DFT results

Mg3Cd4S5Se2 [R3m] | MACE-MPA-0 (machine-learned potential) (remark: without LO-TO splitting) | ω_max(Γ) 346 1/cm
monoclinic strontium scandium oxide (Sr2Sc2O5) [C2/m] | r²SCAN (remark: without LO-TO splitting) | ω_max(Γ) 610 1/cm
orthorhombic ordered HgSe0.75S0.25 [Amm2], -3% uniaxial strain parallel to [010] | PBEsol (remark: without LO-TO splitting) | ω_max(Γ) 239 1/cm
orthorhombic Na2CuBi intermetallic [Cmcm] | HSE06 (remark: without LO-TO splitting) | ω_max(Γ) 216 1/cm
Ge3Si [Pmma], -3% biaxial strain in the (010) plane | r²SCAN (remark: without LO-TO splitting) | ω_max(Γ) 426 1/cm
ScCd3AlO6 [R3m], at 4 GPa | r²SCAN (remark: without LO-TO splitting) | ω_max(Γ) 736 1/cm
tetragonal potassium thallium vanadium selenide (K2TlVSe4) [I-42m], +1% uniaxial strain parallel to [001] | PBEsol (remark: without LO-TO splitting) | ω_max(Γ) 372 1/cm
orthorhombic Cd2Mg2STe2Se [Amm2] | PBEsol (remark: without LO-TO splitting) | ω_max(Γ) 302 1/cm
monoclinic Ag2Al2SeS3 [C2] | HISS (remark: without LO-TO splitting) | ω_max(Γ) 449 1/cm
trigonal Zn2SnS2Se [P3m1] | LDA (remark: without LO-TO splitting) | ω_max(Γ) 361 1/cm
trigonal Be2Zn4S5Se [P3m1] | r²SCAN (remark: without LO-TO splitting) | ω_max(Γ) 620 1/cm
tetragonal Ni2Al3 intermetallic [I4/mmm] | PET-OMat-S (machine-learned potential) (remark: without LO-TO splitting) | ω_max(Γ) 382 1/cm
rhombohedral ordered Sr0.5Ca0.5Br [R-3m] | PET-MAD-S 1.6 (machine-learned potential) (remark: without LO-TO splitting) | ω_max(Γ) 143 1/cm
rhombohedral TiNb4 intermetallic [R-3m] | MACE-MPA-0 (machine-learned potential) (remark: without LO-TO splitting) | ω_max(Γ) 199 1/cm
orthorhombic GaAlBAs3 [C222_1] | PBEsol (remark: without LO-TO splitting) | ω_max(Γ) 595 1/cm
In2AlP2Sb [P3m1], on the lattice of In2GaP2Sb | PBEsol (remark: without LO-TO splitting) | ω_max(Γ) 340 1/cm
Ti5Ag [Cmmm] | EAM (force field) (remark: without LO-TO splitting) | ω_max(Γ) 270 1/cm
cubic palladium germanide (PdGe) [P2_13], external pressure of 5 GPa | r²SCAN (remark: without LO-TO splitting) | ω_max(Γ) 185 1/cm
Sc2AlN3 [Pmmm] | LDA (remark: without LO-TO splitting) | ω_max(Γ) 746 1/cm
tetragonal yttrium hafnium zirconium nitride (YHfZr2N) [P4/mmm] | PBEsol (remark: without LO-TO splitting) | ω_max(Γ) 470 1/cm
orthorhombic MgY2Ni2 intermetallic [Immm], external pressure of 1.5 GPa | r²SCAN (remark: without LO-TO splitting) | ω_max(Γ) 276 1/cm
cubic tungsten oxide (WO3) [Pm-3m] | r²SCAN (remark: without LO-TO splitting) | ω_max(Γ) 576 1/cm
hexagonal lutetium scandium boride (Lu3ScB8) [P6/mmm] | PBEsol (remark: without LO-TO splitting) | ω_max(Γ) 737 1/cm
Ca3S2Se [P-3m1] | PET-OMat-S (machine-learned potential) (remark: without LO-TO splitting) | ω_max(Γ) 297 1/cm